DFT results

1. a 6-atom Pt cluster on Si(111), with one CH3 on each top Si atom, lowest form found, unreacted with the surface: r2SCAN+rVV10 (remark: this method missed its lab check; includes a change of depth between the clusters; a larger cell may hold a lower, longer shape; rests on an intact structure that is metastable against reacting with the surface) ΔE of fission into supported clusters of size 3 and 3 1.50 eV